formula & space group & case & functional & remark & result \\
\hline
amorphous phase of MgAl2O4 & - & one He atom, lowest-energy interstitial site of one cell, centre 2.4 Å from the nearest pristine host atom, shortest contact with the host He···O 2.46 Å & PBE0-D3(BJ) on r2SCAN+rVV10 geometries & not checked against measurements; a learned potential made the glass & solution energy (relative to the free gas, negative if bound) 0.27 eV \\
aluminum & #225 & phosphorus interstitial, lowest-energy site, P coordinated by 6 Al, host Al pushed off lattice sites, relative to P2 gas & r²SCAN & not checked against measurements & dissolution energy neglecting zero-point vibrations 1.68 eV; ZPE-corrected solution energy 1.71 eV \\
additional tungsten atom in the amorphous Mo2C matrix & - & initially placed in the largest voids and relaxed, averaged over sites & r²SCAN & not checked against measurements; a learned potential made the glass & dissolution energy relative to bulk W 1.40 eV \\
tungsten carbide & #187 & chromium substitutional on tungsten, rich limits from the elemental reference phases or the onset of spontaneous vacancy formation, neglecting secondary compound phases & r²SCAN & not checked against measurements & defect formation energy of dissolved Cr, W-rich chemical potentials, bulk Cr reference 1.04 eV; defect formation energy of dissolved Cr, C-rich chemical potentials, bulk Cr reference 0.58 eV \\